Calculated properties

PBEsol+U run on CuPtF6 (P-1) finished: maximum site-projected spin moment = 0.774 Bohr magnetons